Task: estimate the SCAN+rVV10 result for IrAsTe (P21/c) (remark: doubtful: it includes the strain energy of another functional's geometry).
Answer: formation energy from the elements -0.5 eV/atom

Task: estimate the SevenNet-0 (machine-learned potential) result for Cs3K3Te2SSe3 (R3).
Answer: formation energy from the elements -1.0 eV/atom

Q: What does r²SCAN give for orthorhombic SrYCuSe3 (Cmcm, orthorhombic)?
A: The formation energy from the elements is -1.8 eV/atom.

Q: What does HSE06 give for Zr2Sn (P63/mmc) (remark: doubtful: it includes the strain energy of another functional's geometry)?
A: The formation energy from the elements is -0.6 eV/atom.

Q: What does PBEsol+D3(BJ) give for monoclinic Al3GaGe4Se4 (Pm, monoclinic) (remark: doubtful: it includes the strain energy of another functional's geometry)?
A: The formation energy from the elements is -0.4 eV/atom.

Q: What does HSE06 give for orthorhombic TiAl5 (Cmmm, orthorhombic) (remark: doubtful: it includes the strain energy of another functional's geometry)?
A: The formation energy from the elements is -0.2 eV/atom.

Q: What does r²SCAN give for orthorhombic HfTi4N5 (Immm, orthorhombic)?
A: The formation energy from the elements is -2.0 eV/atom.

Task: estimate the HSE06 result for orthorhombic Ba3PbV2O8 (Amm2, orthorhombic) (remark: doubtful: it includes the strain energy of another functional's geometry).
Answer: formation energy from the elements -2.5 eV/atom

Task: estimate the MS0 result for an atomically thin sheet of monoclinic PbMn2I6 (C2/m, monoclinic) (1L) (remark: doubtful: it includes the strain energy of another functional's geometry).
Answer: formation energy from the elements -0.7 eV/atom

Q: What does r2SCAN+rVV10 give for Co2Pt2NiAl (C2/m) (remark: doubtful: it includes the strain energy of another functional's geometry)?
A: The formation energy from the elements is -0.3 eV/atom.

Q: What does SevenNet-0 (machine-learned potential) give for tetragonal Ga2S3 (gallium(III) sulfide) (I4_1md, tetragonal)?
A: The formation energy from the elements is -0.7 eV/atom.
Measurements on Ga2S3 (Cc) find a formation enthalpy of -516.3 kJ/mol (298 K).

Task: estimate the GAM result for monoclinic Fe2P2O7 (ferrous pyrophosphate) (P2_1/c, monoclinic) (remark: doubtful: it includes the strain energy of another functional's geometry).
Answer: formation energy from the elements -1.7 eV/atom

Task: estimate the mBEEF result for TiPdSi (P-62m).
Answer: formation energy from the elements -0.9 eV/atom

Q: What does LDA give for rhombohedral YSc2N (R-3m, rhombohedral) (remark: doubtful: it includes the strain energy of another functional's geometry)?
A: The formation energy from the elements is -1.2 eV/atom.

Q: What does PBEsol give for monoclinic Cu3AgSb4 (Cm, monoclinic)?
A: The formation energy from the elements is 0.1 eV/atom.

Task: estimate the N12 result for R-Nb2O5 (C2/m) (remark: doubtful: it includes the strain energy of another functional's geometry).
Answer: formation energy from the elements -2.7 eV/atom
Experiment gives Nb2O5 (phase not stated) a formation enthalpy of -463.2 kcal/mol, or -2.869 eV/atom (298 K).